Calculated properties

crystal & functional & remark & result \\
\hline
amorphous silicon sodium barium oxide (Si$_{0.58}$Na$_{0.3}$Ba$_{0.12}$O$_{1.43}$) & r2SCAN with HSE06's shift & a learned potential made the glass & theoretical optical band gap E$_g$ from the Tauc plot 5.82 eV; index of refraction at 633 nm 1.543 \\
a-Ti$_{0.59}$W$_{0.22}$Bi$_{0.19}$O$_x$ & r2SCAN with HSE06's shift & a learned potential made the glass & theoretical optical band gap E$_g$ from the Tauc plot 3.70 eV; index of refraction at 633 nm 2.341 \\
amorphous tin silicon tungsten oxide (Sn$_{0.57}$Si$_{0.29}$W$_{0.14}$O$_{2.14}$) & r2SCAN with HSE06's shift & a learned potential made the glass & theoretical optical band gap E$_g$ from the Tauc plot 3.72 eV; index of refraction at 633 nm 1.839 \\
amorphous S-Ge-Te (31 at.% Ge and 15 at.% Te, balance S) & r2SCAN with HSE06's shift & a learned potential made the glass; this method failed a lab check: Tauc gap, between like materials & theoretical optical band gap E$_g$ from the Tauc plot 1.58 eV \\
amorphous Si$_{29.9}$Al$_{8.4}$O$_{40.1}$N$_{21.6}$ & r2SCAN with HSE06's shift & a learned potential made the glass & theoretical optical band gap E$_g$ from the Tauc plot 5.21 eV; index of refraction at 633 nm 1.707 \\
amorphous zirconium magnesium oxide (Zr$_{0.53}$Mg$_{0.47}$O$_{1.53}$) & r2SCAN with HSE06's shift & a learned potential made the glass & theoretical optical band gap E$_g$ from the Tauc plot 5.40 eV; index of refraction at 633 nm 2.000 \\
amorphous Si$_{22.5}$B$_{17.7}$O$_{36.5}$N$_{23.3}$ & r2SCAN with HSE06's shift & a learned potential made the glass & theoretical optical band gap E$_g$ from the Tauc plot 5.37 eV; index of refraction at 633 nm 1.632 \\
amorphous Y71Hf29 oxynitride with 42% N & r2SCAN with HSE06's shift & a learned potential made the glass & theoretical optical band gap E$_g$ from the Tauc plot 3.38 eV; index of refraction at 633 nm 2.310 \\
amorphous Al$_{26.3}$Zr$_{15.4}$O$_{34.4}$N$_{23.9}$ & r2SCAN with HSE06's shift & a learned potential made the glass & theoretical optical band gap E$_g$ from the Tauc plot 3.64 eV; index of refraction at 633 nm 2.149 \\
amorphous tantalum niobium titanium gallium oxide (Ta$_{0.33}$Nb$_{0.3}$Ti$_{0.25}$Ga$_{0.12}$O$_{2.255}$) & r2SCAN with HSE06's shift & a learned potential made the glass & theoretical optical band gap E$_g$ from the Tauc plot 4.26 eV; index of refraction at 633 nm 2.116 \\
amorphous Hf$_{17.2}$Al$_{10.4}$Zr$_{10.4}$Y$_2$O$_{32.4}$N$_{27.6}$ & r2SCAN with HSE06's shift & a learned potential made the glass & theoretical optical band gap E$_g$ from the Tauc plot 3.24 eV; index of refraction at 633 nm 2.407 \\
amorphous Sb-Te-Ge (38 at.% Te and 15 at.% Ge, balance Sb) & r2SCAN with HSE06's shift & a learned potential made the glass; this method failed a lab check: Tauc gap, between like materials & theoretical optical band gap E$_g$ from the Tauc plot 0.390 eV \\
amorphous Al$_{25.6}$Si$_{13.8}$O$_{49.7}$N$_{10.9}$ & r2SCAN with HSE06's shift & a learned potential made the glass & theoretical optical band gap E$_g$ from the Tauc plot 5.53 eV; index of refraction at 633 nm 1.706 \\
amorphous hafnium tantalum lanthanum tellurium oxide (Hf$_{0.27}$Ta$_{0.27}$La$_{0.22}$Te$_{0.24}$O$_{2.025}$) & r2SCAN with HSE06's shift & a learned potential made the glass & theoretical optical band gap E$_g$ from the Tauc plot 4.57 eV; index of refraction at 633 nm 2.062 \\
amorphous Zr$_{23.2}$Mg$_{20.6}$O$_{34.9}$N$_{21.4}$ & r2SCAN with HSE06's shift & a learned potential made the glass & theoretical optical band gap E$_g$ from the Tauc plot 3.47 eV; index of refraction at 633 nm 2.276 \\
amorphous Si49Al32P19 oxide & r2SCAN with HSE06's shift & a learned potential made the glass & theoretical optical band gap E$_g$ from the Tauc plot 6.97 eV; index of refraction at 633 nm 1.497 \\
amorphous Hf-La-Sr-O (cation ratio Hf:La:Sr = 82:13:5) & r2SCAN with HSE06's shift & a learned potential made the glass & theoretical optical band gap E$_g$ from the Tauc plot 5.41 eV; index of refraction at 633 nm 2.060 \\
amorphous Si-Ca-O (cation ratio Si:Ca = 85:15) & r2SCAN with HSE06's shift & a learned potential made the glass & theoretical optical band gap E$_g$ from the Tauc plot 6.79 eV; index of refraction at 633 nm 1.508 \\
amorphous Al55Hf24Si21 oxynitride with 28% N & r2SCAN with HSE06's shift & a learned potential made the glass & theoretical optical band gap E$_g$ from the Tauc plot 4.46 eV; index of refraction at 633 nm 1.894 \\
amorphous (Zr$_{0.42}$Ti$_{0.3}$Hf$_{0.28}$)O$_2$ & r2SCAN with HSE06's shift & a learned potential made the glass & theoretical optical band gap E$_g$ from the Tauc plot 4.35 eV; index of refraction at 633 nm 2.212 \\
amorphous As-Te-Se-In (29 at.% Te, 23 at.% Se and 17 at.% In, balance As) & r2SCAN with HSE06's shift & a learned potential made the glass; this method failed a lab check: Tauc gap, between like materials & theoretical optical band gap E$_g$ from the Tauc plot 0.945 eV \\
amorphous Al$_{44.3}$O$_{34}$N$_{21.7}$ & r2SCAN with HSE06's shift & a learned potential made the glass & theoretical optical band gap E$_g$ from the Tauc plot 4.14 eV; index of refraction at 633 nm 1.833 \\
amorphous Al51Ca27Ba22 oxynitride with 50% N & r2SCAN with HSE06's shift & a learned potential made the glass & theoretical optical band gap E$_g$ from the Tauc plot 3.04 eV; index of refraction at 633 nm 2.019 \\
amorphous aluminum hafnium magnesium oxide (Al$_{0.38}$Hf$_{0.33}$Mg$_{0.29}$O$_{1.52}$) & r2SCAN with HSE06's shift & a learned potential made the glass & theoretical optical band gap E$_g$ from the Tauc plot 5.68 eV; index of refraction at 633 nm 1.846 \\